Simulation summary

Compound; Symmetry; System; Functional; Remark; Result
magnesium lead tin sulfide (Mg2Pb2SnS5); R3m; [0001] axis strained uniaxially by -2.4%; HSE; -; volume 22.4 Å³/atom
ordered Ga0.5Al0.5P; C2/m; -; r²SCAN; -; mean distance from Al to its 4 nearest neighbours 2.415 Å
SnScSbTe4; R3m; [0001] axis strained uniaxially by +2%; optB88-vdW; -; "energy relative to the unstrained cell 1.583 meV/atom; uniaxial stress, positive in tension 0.777 GPa"
Sr4O2SBr2; C2/m; -; GGA-PBEsol; -; elastic Debye temperature 171.0 K
Cs4Si2As3P; Cm; -; HSE; -; mean electron effective mass 0.54 m_e
Al3P2As; I-4m2; -; GFN1-xTB (tight binding); without LO-TO splitting; highest zone-center phonon frequency 405 cm-1
beryllium silver vanadium oxide (BeAgVO4); I-4; -; r²SCAN; without LO-TO splitting; highest zone-center phonon frequency 903 cm-1
Cs2TaOCl5; I4mm; -; SevenNet-l3i5 (machine-learned potential); -; formation energy -1.92 eV/atom